compound; symmetry; system; method; remark; result
adsorbate-free Si0.25Ge0.75(001)-2×1; -; "band of the Si-P stretch of PH2 bonded to Si (mixed with the motion of the slab's own bonds; one mode per cell) at the reacting site after the step PH3(g) → PH2* + H* (at the two atoms of one dimer (bare Si and bare Si)), 2.5 nm² supercell"; r²SCAN+rVV10; the product may have lower forms; "mean length of the stretching bonds 2.267 Å; Cartesian force constant between the bond's two atoms (along the bond) 9.3 eV/Å²"
amorphous SiO2 with 1.4 free OH per nm²; -; "etch step (*O)Si(OH)3 + H2O(g) → *OH + Si(OH)4(g) (H2O breaking the last Si-O back bond; once the site has reacted with 2 H2O), at the Si that starts bonded to O at 1.62, O at 1.63, O at 1.63 and O at 1.64 Å, whose 1.64 Å bond breaks, 1.45 nm² cell"; HSE06-D3(BJ)//r²SCAN+rVV10 with a ωB97M-V cluster correction; "r2SCAN+rVV10 missed its lab check on barriers; a higher saddle may lie on the way; one patch of a glass that a learned potential made; one site of one small amorphous model; the barrier may be largely the molecule's release from another site; the surface is metastable, as it has a lower form"; "activation barrier (from the adsorbed state) 2.07 eV; transition-state energy (relative to the separated reactants) 0.78 eV; reverse barrier (from the adsorbed products) 1.06 eV; overall barrier (largest rise from any state to a later one, desorption included) 2.14 eV"
gallium arsenide (GaAs); -; chromium-for-gallium substitution, ground-state configuration in each charge state; r2SCAN meta-GGA; -; "lowest principal value of the elastic dipole (positive if it expands the crystal) (charge 0) -2.1 eV; middle principal value of the elastic dipole (positive if it expands the crystal) (charge 0) -1.6 eV; highest principal value of the elastic dipole (positive if it expands the crystal) (charge 0) 4.5 eV"
interstitial O in amorphous In-Zn oxide (In:Zn = 1:1); -; at a site where it rests at charge 0 as a peroxide ion, with O bonded to In at 2.19 Å, In at 2.23 Å, In at 2.30 Å, and O bonded to Zn at 1.99 Å, In at 2.27 Å; HISS; "a learned potential made the glass; not checked against measurements, and a related check on crystals missed; a single hole may be bound too weakly; one site in one model; includes a lasting rearrangement of the glass"; effective correlation energy U -1.27 eV
fluorinated monoclinic HfO2(001) surface with 7.6 bridging F atoms per nm²; -; "F atom (in C4F5; bonded to C; one of 4 alike) of reacted hexafluorobutadiene (split into C4F5 (on Hf and O) and F (on Hf)), coverage = 0.95/nm2"; r²SCAN ΔSCF on r²SCAN+rVV10 geometries; "not checked against measurements; one of several forms of this termination; the surface is metastable, as it has a lower form; other products may be lower"; "core-level F 1s binding-energy shift (relative to F bonded to C in gaseous C4F6, F-C 1.31 Å) -0.84 eV; initial-state part of the F 1s shift (relative to F bonded to C in gaseous C4F6, F-C 1.31 Å) 0.22 eV; final-state (screening) part of the F 1s shift (relative to F bonded to C in gaseous C4F6, F-C 1.31 Å) -1.06 eV"
subsurface interstitial N under the Si-terminated TaSi2(10-12) surface; -; the most weakly bound atom of an adsorbed layer of 9.8 N atoms/nm² (10 per cell), with the others left on the surface, most stable site up to 2.15 Å deep; BEEF-vdW on rescaled rev-vdW-DF2 geometries; "the same calculation in rev-vdW-DF2 missed its lab check on pure metals; the layer reconstructs the surface, and other reconstructions may be lower; metastable, as a structure with a displaced host atom lies lower"; energy relative to N on the surface 0.08 eV
palladium silicide (Pd2Si); P-62m; hafnium-for-silicon substitution, most stable of the symmetry-inequivalent sites, chemical-potential limits from the pure elements or the onset of spontaneous vacancies, other compounds neglected; r2SCAN meta-GGA; not checked against measurements; "solution energy (Pd-rich, Hf from bulk Hf) -1.80 eV; solution energy (Si-rich, Hf from bulk Hf) 0.28 eV"
amorphous In-Ga-Zn oxide (In:Ga:Zn = 3:1:1); -; O atom (neighbours Ga at 1.93 Å (which has 5 O), Zn at 2.08 Å (5 O), In at 2.18 Å (6 O), In at 2.34 Å (6 O)), defect-free, quenched sample 7, 1 eV broadening, energy scale calibrated to ZnO's measured peak; r²SCAN with a full core hole; "such values missed their lab check; a learned potential made the glass"; peak energy of the O K-edge absorption (5th of 5 peaks) 545.5 eV
amorphous In-Zn oxide (In:Zn = 5:1); -; "In atom (with a share of the trapped electrons; neighbours O at 2.06, 2.11, 2.20 and 2.21 Å; nearest metal Zn at 3.06 Å; 2.06 Å from the defect) at an O vacancy (charge 0; the missing O was bonded to 3 In and 1 Zn; nearest metals In at 2.1 Å, Zn at 2.1 Å, In at 2.1 Å, In at 2.4 Å and In at 3.8 Å)"; r2SCAN meta-GGA; "such values missed their lab check, which had only other elements; a learned potential made the glass; it may ionize in a larger cell"; "quadrupole coupling C_Q of ¹¹⁵In 152 MHz; field-gradient asymmetry η 0.86"
a free-standing (001) film of 6 cation layers cut from monoclinic (P21/c) ZrO2; -; with 3 H2O taken up on each face per 27 Å² cell; r²SCAN+rVV10; "not checked against measurements; sensitive to the arrangement of H"; "magnitude of the difference between its faces' vacuum levels 0.00 eV; change in ionisation energy from the bare film (from the bulk band edge, mean of both faces) -1.51 eV"
gas-phase dissociation Se(NH2)(OtBu) → Se(NH2) + OtBu; -; -; B2GP-PLYP-D3(BJ)//ωB97X-D3(BJ); not checked against measurements; bond dissociation energy at 0 K 2.31 eV
the aqueous cleavage of the Si-N bond of Si(NH2)3-NH2 (a cluster model of silicon nitride) by OH⁻; -; 2 further explicit waters, etchant at 1 mol/L, associative path; LC-ωPBE-D3(BJ)/SMD//B3LYP-D4; "this method missed its lab check; in ωB97M-V/SMD it lies below a neighboring minimum, so is no barrier from that side"; Gibbs energy of the second transition state relative to the separated reactants (H transfer, 25 °C) 42.7 kJ/mol
clean AlAs(001)-c(4×4)β; -; reaction As2(g) → As2* (adsorption of a growth species), 1.28 nm² cell; rev-vdW-DF2//r²SCAN+rVV10; "not checked against measurements; a bond of the slab itself opens; includes a rearrangement of the surface"; adsorption energy (negative if bound) -1.00 eV
the reaction Rh(CH2CHCH2)(CO)2* → Rh(CH2CHCH)(CO)2* + H* on Al/Rh-terminated RhAl(110) precovered with 2.0 CH2CHCH2 per nm²; -; 1.01 nm² cell; harmonic transition-state theory on RPBE//rev-vdW-DF2; may be too fast, as any rise to the separated fragments isn't counted; "log10 of the forward rate constant in s⁻¹ (200 °C) 3.8; log10 of the forward rate constant in s⁻¹ (300 °C) 5.5; log10 of the forward rate constant in s⁻¹ (400 °C) 6.7; log10 of the reaction probability per collision from the gas (300 °C, if the layer doesn't block it) -8.5"
Si(110):H (1 H per top Si); -; "etch step H2O2(g) → H2O (near the surface, with no covalent bond to it) + O (on the site's own Si and its neighbour Si), with the surface's Si-Si (the named bond) parted (the first reaction of H2O2 near the Si-Si chain bond of (*Si)(*SiH)Si(OH)2; once the site has reacted with 1 H2O), 1.25 nm² supercell"; HSE06-D3(BJ)//r²SCAN+rVV10; its k-points omit Γ, so the gap may be too wide; "computed gap of the thin slab with its surface states (before the step) 2.48 eV; highest occupied level of the slab (before the step, relative to vacuum) -5.43 eV; lowest unoccupied level of the slab (before the step, relative to vacuum) -2.95 eV; computed gap of the thin slab with its surface states (at the transition state) 2.03 eV; computed gap of the thin slab with its surface states (with the products adsorbed) 2.49 eV"
gaseous HfCl3(StBu); -; name: (tert-butanethiolato)trichlorohafnium; binary-encounter-Bethe (BEB) theory on G0W0 levels//ωB97X-D3(BJ); not checked against measurements; "total electron-impact ionization cross section at 10 eV 0.0770 Å²; total electron-impact ionization cross section at 12 eV 0.728 Å²; total electron-impact ionization cross section at 15 eV 4.31 Å²; total electron-impact ionization cross section at 20 eV 11.5 Å²; total electron-impact ionization cross section at 30 eV 21.1 Å²; total electron-impact ionization cross section at 50 eV 28.3 Å²"
a-InGaZnO4 (cooling rate 3 K/ps); -; Zn atom (bonded to 4 O at 1.87 to 2.06 Å), non-defective cell, melt-quench realization 6; r²SCAN with semicore states; "such values missed their lab check; a learned potential made the glass"; quadrupole coupling C_Q of ⁶⁷Zn 21.5 MHz
clean TiN(100) surface; -; "surface Ti atom (bonded to 5 N, and to N of the adsorbate; level with the adsorbate-free surface's top heavy atom) beside intact adsorbed Sn(NMe2)4, coverage = 0.86/nm2"; RPBE ΔSCF on r²SCAN+rVV10 geometries; "its lab check passed, but had no case like this; at best metastable, as a reacted form is lower"; core-level Ti 2p3/2 binding-energy shift (relative to the substrate's own line) 0.16 eV
N at the transition state for diffusion into the stepped Mo(321) surface; -; N coverage 10.8 nm⁻² (6 per cell), least strongly bound atom between its lowest-energy surface and subsurface (depth ≤ 2.15 Å) sites, others stay on the surface; rev-vdW-DF2; a whole plane shifted sideways, so it may depend on the slab's size; "largest displacement of a host atom (in the cell, from all its N atoms together) 1.60 Å; strain energy of the host lattice (in the cell, from all its N atoms together) 6.69 eV"
diffusion of manganese along the Σ3 (112)[1-10] symmetrical tilt grain boundary in face-centered cubic copper; -; -; GGA-PBEsol; the same calculation in r2SCAN missed its lab check; "energy of the substitutional Mn above the most stable state of Mn there 0.00 eV; energy of the pair of substitutional Mn and a vacancy on Cu sites above the most stable state of Mn there 0.86 eV; energy of the Mn interstitial or interstitialcy above the most stable state of Mn there 1.29 eV"
Ge(110):H (1 ML H on the top Ge atoms) after adsorption of 0.7 O per nm²; -; reaction H2O(g) → O(surface) + H2(g), surface unit cell of 1.36 nm²; HSE06//r²SCAN+rVV10; r2SCAN+rVV10 missed its lab check on metals; mean reaction energy (from zero up to this coverage) 0.16 eV
gaseous SiF2(NH2); -; name: amidodifluorosilicon; G0W0@ωB97X-D3(BJ)//ωB97X-D3(BJ); not checked against measurements; "binding energy of occupied level 13 (counted from the highest, with levels of like energy grouped) 27.8 eV; binding energy of occupied level 14 (counted from the highest, with levels of like energy grouped) 37.3 eV"
AB-type thermal ALD of Rh on Rh(111) (A = Rh(CO)2(EtCp), B = CH3OH); -; doses: 10 Pa for 2 s then 100 Pa for 10 s, with 5 s purges; a mean-field microkinetic model on RPBE//rev-vdW-DF2 (worse than guessing on published processes); "this model missed its lab check; the model has no sink for the precursor's carbon, so any that stays limits growth; unlimited, CVD-like growth from an endless supply of gas, with solid C favoured"; net Rh growth per cycle (400 °C) 92 atoms/nm²
niobium disilicide (NbSi2); P6222; neutral niobium-site vacancy, chemical-potential range limited by precipitation of the pure elements or by vacancies forming spontaneously, without other compounds as competing phases; optB86b-vdW on r²SCAN geometries; not checked against measurements; "formation energy (Nb-rich) 3.65 eV; formation energy (Si-rich) 2.05 eV"
indium gallium oxide (amorphous, 1 In per 2 Ga); -; "O atom (bonded to 3 Ga; 2.44 Å from the defect) at interstitial H (charge -1; as H on metal; nearest metals Ga at 1.6 Å, Ga at 2.0 Å, Ga at 2.9 Å, Ga at 3.0 Å and In at 3.1 Å)"; r2SCAN meta-GGA; "not checked against measurements; a learned potential made the glass; usually not the lowest form at this charge; without the cell's charged background, about 0.2 eV higher per unit of positive charge; with the core hole its sign may differ"; "initial-state O 1s binding-energy shift (relative to its element's mean in the defect-free film) 0.03 eV; initial-state O 1s binding-energy shift (relative to the same atom without the defect) -0.56 eV"
CoSi2; Fm-3m; randomly placed Ni atoms on Co sites, 5.8 per 100 lattice sites, or 17% of the Co sites; GGA-PBEsol; -; density of states at the Fermi level 0.28 states/(eV atom)
Ba5Ti4O13 (Ruddlesden-Popper); -; stress-free, space group Fmm2, the ideal Ruddlesden-Popper cell's axes a ≤ b; GGA-PBEsol; "not checked against measurements; the cell is polar, so this may be a frozen ferroelectric's response"; ionic polarization from formal charges 16.6 μC/cm²
aluminum nitride (AlN); -; complex formed by a hafnium-for-aluminum substitution and an aluminum-site vacancy, charge 0, spin 1, about Cs symmetry, nucleus: Al with 4 N at 1.87 to 1.89 Å, 1.89 Å from the atom with the most spin, mean of 2 alike; DD-PBE0 on HSE06 geometries; -; "quadrupole coupling eQVzz/h of ²⁷Al 4.07 MHz; net spin on the atom (in its Voronoi cell) 0.003 electrons"
fluorinated α-Al2O3(1-102) (8.2 terminal + 8.2 bridging F nm⁻²); -; recoil ejection of AlF from the surface, centre-of-mass kick of 15.79 eV on AlF along the outward normal, anchored by 3 Al-O and 2 Al-F bonds, Al lying 1.57 Å under the highest atom, 1.22 nm² cell, 0 K, one trajectory; r²SCAN molecular dynamics; -; "gain in potential energy (at 58.6 fs) 9.68 eV; gain in potential energy (at 70.55 fs) 9.79 eV; gain in potential energy (at 83.02 fs) 9.88 eV; gain in potential energy (at 95.68 fs) 10.17 eV"
protolytic ligand substitution of ZrF4(g) with HN(CH3)2(g) that produces Zr(N(CH3)2)F3(g) and releases HF(g); -; -; transition-state theory with Eckart tunneling on CCSD(T)//ωB97X-D3(BJ); "the same calculation in ωB97M-V missed its lab check on rates; its basis overbinds saddles with such heavy atoms, so the barrier is probably too low"; "log10 of the rate constant in cm³ molecule⁻¹ s⁻¹ (100 °C, high-pressure limit) -23.0; log10 of the rate constant in cm³ molecule⁻¹ s⁻¹ (200 °C, high-pressure limit) -20.8; log10 of the rate constant in cm³ molecule⁻¹ s⁻¹ (300 °C, high-pressure limit) -19.4; log10 of the rate constant in cm³ molecule⁻¹ s⁻¹ (400 °C, high-pressure limit) -18.3"
BH2OC(CF3)(CHC(CF3)(O)) adsorbed on the Ir(100) surface; -; -; detailed balance with unit sticking on rev-vdW-DF2; "this method missed its lab check on binding energies; a lower, chelated state may have been missed; some starts fell apart, so it may be short-lived"; "log10 of the desorption rate constant in s⁻¹ (200 °C) -1.4; log10 of the desorption rate constant in s⁻¹ (300 °C) 2.2; log10 of the desorption rate constant in s⁻¹ (400 °C) 4.6"
single Ge adatom on uncoated InAs(110); -; -; GGA-PBEsol; the same calculation in r2SCAN+rVV10 missed its lab check on barriers; "hopping diffusion barrier in the easiest direction 0.678 eV; hopping diffusion barrier in the second easiest direction 0.833 eV"